With r2SCAN+rVV10 on r2SCAN geometries, we obtain for one impact of a neutral 8 eV He atom on bare (100) face of W (incident along the normal, on a line that passes 0.42 Å from W at the top and 1.76 Å from W 1.5 Å below the top, slab at 0 K, at the moment of the greatest force on the projectile) (remark: not checked against measurements; one trajectory, not a mean) an E_pot relative to the resting slab plus the isolated projectile of 7.30 eV. With r2SCAN+rVV10 on r2SCAN geometries, we obtain for one impact of a neutral 6.8 eV Xe atom on bare (111) face of Pt (incident at 45° from the normal, on a line that passes 1.53 Å from Pt at the top and 1.54 Å from Pt at the top, slab at 0 K, at the moment of the greatest force on the projectile) (remark: not checked against measurements; one trajectory, not a mean) an E_pot relative to the resting slab plus the isolated projectile of 2.15 eV. With PBEsol on r2SCAN geometries, we obtain for one impact of a neutral 25 eV Cl atom on clean Si(100)-p(2×2) with buckled dimers (incident along the normal, aimed at a point 0.1 Å from the highest Si atom, on a line that passes 0.10 Å from Si at the top and 1.82 Å from Si 1.4 Å below the top, slab at 0 K, at the moment of the greatest force on the projectile) (remark: not checked against measurements; one trajectory, not a mean) an E_pot relative to the resting slab plus the isolated projectile of 9.13 eV. With r2SCAN+rVV10 on r2SCAN geometries, we obtain for one impact of a neutral 25 eV F atom on fluorinated monoclinic HfO₂(1̄11) surface with 18.3 F atoms per nm² (incident along the normal, on a line that passes 1.14 Å from F 1.0 Å above the top and 1.30 Å from Hf 0.5 Å below the top, slab at 0 K, at the moment of the greatest force on the projectile) (remark: not checked against measurements; one trajectory, not a mean) an E_pot relative to the resting slab plus the isolated projectile of 11.36 eV. With r2SCAN+rVV10 on r2SCAN geometries, we obtain for one impact of a neutral 15 eV Ar atom on bare Cu(111) (incident along the normal, aimed at a point 0.1 Å from the middle of the widest gap between the top atoms, on a line that passes 1.36 Å from Cu at the top and 1.47 Å from Cu at the top, slab at 0 K, at the moment of the greatest force on the projectile) (remark: not checked against measurements; one trajectory, not a mean) an E_pot relative to the resting slab plus the isolated projectile of 9.07 eV. Calculations on one impact of a neutral 25 eV Ar atom on clean Si₀.₅Ge₀.₅(100) with the p(2×2) buckled-dimer reconstruction (incident along the normal, aimed at a point 0.1 Å from the highest atom, which is Ge, on a line that passes 0.09 Å from Ge at the top and 1.84 Å from Ge 1.7 Å below the top, slab at 0 K, at the moment of the greatest force on the projectile) with r2SCAN+rVV10 on r2SCAN geometries (remark: not checked against measurements; one trajectory, not a mean) yield an E_pot relative to the resting slab plus the isolated projectile of 15.67 eV. Calculations on one impact of a neutral 30 eV Ar atom on graphite(0001) surface (incident along the normal, on a line that passes 0.70 Å from C at the top and 0.72 Å from C at the top, slab at 0 K, at the moment of the greatest force on the projectile) with DFT (r2SCAN) (remark: not checked against measurements; one trajectory, not a mean) yield an E_pot relative to the resting slab plus the isolated projectile of 15.37 eV.